{"compound": "ordered Hf0.5Ti0.5Si2", "space_group": "Amm2", "method": "DFT-PBEsol", "maximum distance from Si to its first-shell neighbors [Å]": 2.774}
{"compound": "CoNi4Si10", "space_group": "Immm", "method": "DFT-PBEsol", "maximum distance from Si to its first-shell neighbors [Å]": 2.344}
{"compound": "Ru2GeSi", "space_group": "P21", "system": "at 3 GPa", "method": "DFT-PBEsol", "maximum distance from Si to its first-shell neighbors [Å]": 2.980, "volumetric strain [%]": -1.341}
{"compound": "Si5C3", "space_group": "Pm", "system": "+2% uniaxial strain along [100]", "method": "DFT-r2SCAN", "maximum distance from Si to its first-shell neighbors [Å]": 2.088, "average transverse strain [%]": -0.347}
{"compound": "CoIr2NiSi4", "space_group": "Pm", "system": "-1% equibiaxial strain in (001)", "method": "DFT-PBE", "maximum distance from Si to its first-shell neighbors [Å]": 2.734, "strain perpendicular to the (001) plane [%]": 0.897}
{"compound": "RuNiGeSi", "space_group": "Pm", "system": "-3% equibiaxial strain in (001)", "method": "DFT-PBE", "maximum distance from Si to its first-shell neighbors [Å]": 2.643, "strain perpendicular to the (001) plane [%]": 2.849}
{"compound": "NbTi3Si8", "space_group": "Pmm2", "method": "DFT-PBEsol", "maximum distance from Si to its first-shell neighbors [Å]": 3.090}
{"compound": "ordered TiSi0.5Ge0.5", "space_group": "Pmmm", "method": "DFT-PBEsol", "maximum distance from Si to its first-shell neighbors [Å]": 2.877}
{"compound": "GeSi2O6", "space_group": "C2", "system": "-1% equibiaxial strain in (001)", "method": "DFT-r2SCAN", "maximum distance from Si to its first-shell neighbors [Å]": 1.624, "strain perpendicular to the (001) plane [%]": 0.363}
{"compound": "TiNiSi4", "space_group": "F222", "method": "DFT-PBEsol", "maximum distance from Si to its first-shell neighbors [Å]": 2.690}
{"compound": "SnSi2O6", "space_group": "C222", "system": "uniaxial strain ε = -1.2% along [010]", "method": "DFT-PBEsol", "maximum distance from Si to its first-shell neighbors [Å]": 1.623, "average transverse strain [%]": 0.383}
{"compound": "NbMoGe2Si2", "space_group": "F222", "method": "DFT-r2SCAN", "maximum distance from Si to its first-shell neighbors [Å]": 3.284}
{"compound": "C54 TiSi2", "system": "uniaxial strain ε = -1.2% along [100]", "method": "DFT (LDA)", "maximum distance from Si to its first-shell neighbors [Å]": 2.737, "average transverse strain [%]": 0.177}
{"compound": "orthorhombic SiSe2", "space_group": "Ibam", "system": "-0.75% biaxial strain in the (001) plane", "method": "r²SCAN+D3(BJ)", "maximum distance from Si to its first-shell neighbors [Å]": 2.280, "strain perpendicular to the (001) plane [%]": 0.030}
{"compound": "Mg2CdIn2SiO8", "space_group": "Cm", "system": "-0.8% equibiaxial strain in (001)", "method": "DFT-r2SCAN", "maximum distance from Si to its first-shell neighbors [Å]": 1.791, "strain perpendicular to the (001) plane [%]": 0.983}
{"compound": "TiSi2O6", "space_group": "C222", "system": "uniaxial strain ε = +1% along [100]", "method": "DFT-PBEsol", "maximum distance from Si to its first-shell neighbors [Å]": 1.627, "average transverse strain [%]": -0.344}
{"compound": "SnGeSi5C5", "space_group": "Cm", "system": "-1% equibiaxial strain in (001)", "method": "DFT-r2SCAN", "maximum distance from Si to its first-shell neighbors [Å]": 1.944, "strain perpendicular to the (001) plane [%]": 0.464}
{"compound": "ZrTa3Si4", "space_group": "Pmm2", "system": "under 12 GPa pressure", "method": "DFT (LDA)", "maximum distance from Si to its first-shell neighbors [Å]": 2.909, "volumetric strain [%]": -7.220}
{"compound": "Si2CN4", "space_group": "Aea2", "system": "-2.4% equibiaxial strain in (001)", "method": "DFT-PBEsol", "maximum distance from Si to its first-shell neighbors [Å]": 1.732, "strain perpendicular to the (001) plane [%]": 0.183}
{"compound": "ordered NiGe0.5Si0.5", "space_group": "Pmm2", "method": "DFT-PBE", "maximum distance from Si to its first-shell neighbors [Å]": 2.774}
{"compound": "open-framework Si (Si24)", "system": "uniaxial strain ε = -1.2% along [010]", "method": "DFT-PBE", "maximum distance from Si to its first-shell neighbors [Å]": 2.390, "average transverse strain [%]": 0.260}
{"compound": "ordered TiVSi1.5Ge0.5", "space_group": "Pm", "system": "uniaxial strain ε = +1% along [010]", "method": "DFT-r2SCAN", "maximum distance from Si to its first-shell neighbors [Å]": 2.792, "average transverse strain [%]": -0.332}
{"compound": "SnSi3C2Ge2", "space_group": "Pmm2", "system": "+0.8% biaxial strain in the (001) plane", "method": "DFT-r2SCAN", "maximum distance from Si to its first-shell neighbors [Å]": 2.309, "strain perpendicular to the (001) plane [%]": -1.001}
{"compound": "ordered Ge0.375Si0.625", "space_group": "Pmm2", "system": "+2% equibiaxial strain in (001)", "method": "DFT-PBEsol", "maximum distance from Si to its first-shell neighbors [Å]": 2.424, "strain perpendicular to the (001) plane [%]": -1.678}
{"compound": "ordered Hf0.5Zr0.5NbSi2", "space_group": "Pmmm", "system": "under 9 GPa pressure", "method": "DFT-PBEsol", "maximum distance from Si to its first-shell neighbors [Å]": 2.972, "volumetric strain [%]": -5.452}
{"compound": "ordered Tl3Si0.5Ge0.5F7", "space_group": "Cmmm", "system": "under 4.5 GPa pressure", "method": "DFT-r2SCAN", "maximum distance from Si to its first-shell neighbors [Å]": 1.691, "volumetric strain [%]": -8.795}
{"compound": "ordered Ge0.25Si0.75O2", "space_group": "Cmmm", "system": "uniaxial strain ε = -2.25% along [010]", "method": "DFT-PBE", "maximum distance from Si to its first-shell neighbors [Å]": 1.820, "average transverse strain [%]": 0.211}
{"compound": "Si2CO6", "space_group": "C2", "system": "uniaxial strain ε = -1.2% along [010]", "method": "DFT (LDA)", "maximum distance from Si to its first-shell neighbors [Å]": 1.638, "average transverse strain [%]": 0.311}
{"compound": "MnSiN2", "space_group": "Cm", "system": "uniaxial strain ε = -4.5% along [001]", "method": "DFT-PBEsol", "maximum distance from Si to its first-shell neighbors [Å]": 1.753, "average transverse strain [%]": 1.107}
{"compound": "Ti3NiSi4", "space_group": "Pm", "system": "-4.5% biaxial strain in the (100) plane", "method": "DFT-PBEsol", "maximum distance from Si to its first-shell neighbors [Å]": 3.031, "strain perpendicular to the (100) plane [%]": 3.520}
{"compound": "ordered Ge0.5Si2.5C", "space_group": "Pmm2", "method": "DFT-PBE", "maximum distance from Si to its first-shell neighbors [Å]": 2.315}
{"compound": "PdNi3Ge2Si2", "space_group": "Pm", "system": "+2.4% equibiaxial strain in (100)", "method": "DFT-PBEsol", "maximum distance from Si to its first-shell neighbors [Å]": 2.851, "strain perpendicular to the (100) plane [%]": -2.220}